Computed values

Compound	Symmetry	Theory	Volume [A^3/atom]
InGa₄As₅	I4̄m2	PBEsol	23.7